{"formula": "HfTa3WC5", "sg": "I4mm", "case": "(110) slab, 4.5 Å thin film", "xc": "rev-vdW-DF2", "vacuum work function [eV]": 3.8}